Computed values

PBEsol run on rubidium cadmium tin chloride (Rb2CdSnCl6) (R-3), (10-10) slab, 6.6-Å-thick slab finished: surface energy = 0.16 J/m²
PBEsol run on strontium ruthenium silver phosphide (SrRuAgP) (P4/nmm), (100) slab, 7.9-Å-thick slab finished: surface energy = 1.24 J/m²
HISS run on barium niobium oxide (BaNb2O6) (C2/m), (010) slab, 7.8-Å-thick slab (remark: doubtful: it includes the strain energy of another functional's geometry) finished: surface energy = 0.72 J/m²
r²SCAN+SOC run on bismuth antimonide (Bi5Sb7) (Cm), (010) slab, 19.9-Å-thick slab (remark: doubtful: it includes the strain energy of another functional's geometry) finished: surface energy = 0.47 J/m²
r2SCAN run on lead oxide (PbO2) (Pnma), (001) slab, 5.6-Å-thick slab finished: surface energy = 1.34 J/m²
LDA run on Zr2TaRh (P4/mmm), (110) surface, 4.6 Å film (remark: doubtful: it includes the strain energy of another functional's geometry) finished: surface energy = 2.07 J/m²
r2SCAN run on Li2SiO3(110) surface (Cmc21), 4.7-Å-thick slab finished: surface energy = 1.09 J/m²
HSE06 run on Sr2CuO2ClBr(100) surface (I4mm), 3.9-Å-thick slab (remark: doubtful: it includes the strain energy of another functional's geometry) finished: surface energy = 0.63 J/m²
SevenNet-l3i5 (machine-learned potential) run on cerium palladium silicide (CePd2Si2) (I4/mmm), (100) slab, 6.2-Å-thick slab finished: surface energy = 1.22 J/m²
SCAN+rVV10 run on ordered In0.25Al0.75P0.5Sb0.5(11-20) surface (P3m1), 4.2-Å-thick slab (remark: doubtful: it includes the strain energy of another functional's geometry) finished: surface energy = 0.61 J/m²
SevenNet-0 (machine-learned potential) run on titanium niobium nitride (TiNb2N3) (P-6m2), (11-20) slab, 4.4-Å-thick slab finished: surface energy = 2.26 J/m²
PET-OMat-S+D3(BJ) (machine-learned potential) run on barium copper arsenide (BaCuAs) (I41md), (100) slab, 8.8-Å-thick slab finished: surface energy = 1.01 J/m²